Computed values

## Ge6SSeTe4 (P-3m1)
revTPSS results
remark: doubtful: the gap is so narrow that the bands may be inverted
effective mass of electrons: 0.09 m_0

## barium yttrium zirconium oxide Ba$_{2}$YZrO$_{6}$ (C2/m)
r²SCAN results
shortest Zr–neighbor distance in the first coordination shell: 2.098 Å
longest Zr bond length in the first coordination shell: 2.101 Å

## Ni-Cu compound NiCu$_{9}$ (Cm)
MACE-MPA-0 (machine-learned potential) results
ΔE$_{f}$: 0.01 eV/atom

## Sr-Pd-Au compound Sr$_{4}$PdAu$_{3}$ (Pmm2), +0.75% [001] uniaxial strain
r²SCAN results
energy difference ΔE with respect to the unstrained lattice: 0.221 meV atom⁻¹
uniaxial stress (tension positive): 0.368 GPa

## indium gallium aluminum nitride InGa$_{2}$Al$_{4}$N$_{7}$ (R3m)
r²SCAN results
cell parameter a: 3.174 Å
c lattice constant: 54.86 Å
crystal density: 4.790 g cm⁻³
average distance from each atom to its closest neighbor: 1.913 Å

## Pt-Li-Ag compound Pt$_{5}$LiAg$_{2}$ (I4/mmm), (001) plane strained biaxially by +3%
PET-MAD-S 1.6 (machine-learned potential) results
energy difference ΔE with respect to the unstrained lattice: 12.85 meV atom⁻¹
mean in-plane stress σ$_{∥}$ (positive = tensile): 4.078 GPa

## Mg2Hg2SSe3 (P3m1)
r²SCAN results
bulk modulus B: 52 GPa

## TaNbIr (Fmmm)
GGA-PBEsol results
remark: without LO-TO splitting
maximum zone-center phonon frequency (no LO-TO splitting): 260 cm^-1

## Ga$_{6}$As$_{3}$P$_{2}$Sb (Cm), +3% strain along the [001] axis, no transverse cell relaxation
HSE06 results
lowest photon energy hν with α ≥ 10 μm⁻¹: 1.855 eV
spectral reflectance at 589 nm: 40.67 %
n(589 nm): 4.372
imaginary part of the refractive index at 589 nm: 0.786
n(193 nm): 1.429
imaginary part of the refractive index at 193 nm: 2.825

## zinc-blende cadmium sulfide (F$\bar{4}$3m), +3% [110] uniaxial strain
r²SCAN results
calculated E$_{g}$: 1.45 eV
lab value: unstrained CdS (sphalerite, F-43m): band gap = 2.4 eV

## CsAgPtF6 (P312)
GGA-PBEsol results
ΔE$_{f}$: -1.69 eV/atom

## CaNbNO$_{2}$ (I4/mcm)
LDA results
volume per atom: 11.8 Å³/atom

## C$_{2}$H$_{6}$Cd (P2$_{1}$/c), in the C$_{2}$H$_{6}$Zn lattice
HSE06+D3(BJ) results
remark: doubtful
orientationally averaged effective hole mass (harmonic average): 1.759 m_0

## lutetium indium chloride LuInCl$_{6}$ (C2)
vdW-DF-cx results
calculated E$_{g}$: 3.57 eV

## ScBi3V2O9 (C2/m)
r²SCAN results
net magnetic moment μ: 0.13 μ_B/atom

## calcium disulfide (P$\bar{3}$m1)
OFR2 results
calculated E$_{g}$: 0.00 eV

## anticotunnite lithium oxide, external pressure of 8 GPa
MVS results
orientationally averaged effective hole mass (harmonic average): 1.519 m_0

## U-Pd-Sn compound U$_{2}$Pd$_{2}$Sn (P4/mbm)
GGA-PBEsol results
ΔE$_{f}$: -0.14 eV/atom

## LiO2Br (P42/ncm), on the lattice of LiO2Cl
LDA results
calculated E$_{g}$: 0.99 eV

## calcium bismuth niobium oxide Ca$_{2}$BiNbO$_{6}$ (C2/m), -3% strain along the [010] axis, no transverse cell relaxation
LDA results
calculated direct gap E$_{g}$,dir: 1.993 eV

## potassium calcium tin oxide KCaSn$_{2}$O$_{6}$ (Cmmm)
r²SCAN results
crystal density: 5.177 g cm⁻³
average distance from each atom to its closest neighbor: 2.160 Å
cell parameter a: 8.069 Å
b lattice parameter: 8.074 Å
c lattice constant: 4.063 Å
⟨d$_{NN}$⟩ (Sn site, 6-fold coordination): 2.041 Å

## cadmium mercury oxide Cd$_{5}$HgO$_{6}$ (C2/m), +1.6% biaxial (001) strain at constant perpendicular cell length
SevenNet-0 (machine-learned potential) results
energy difference ΔE with respect to the unstrained lattice: 6.199 meV atom⁻¹
mean in-plane stress σ$_{∥}$ (positive = tensile): 4.325 GPa

## yttrium palladium arsenide Y$_{3}$Pd$_{4}$As$_{4}$ (Immm), in the Y$_{3}$Co$_{4}$As$_{4}$ lattice
HSE06 results
calculated E$_{g}$: 0.00 eV

## Ti-Ni-Pt compound Ti$_{5}$Ni$_{4}$Pt (P4/mmm)
r²SCAN+rVV10 results
D(E) averaged from about 0.2 eV below to about 0.2 eV above E$_{F}$: 1.166 states/eV per atom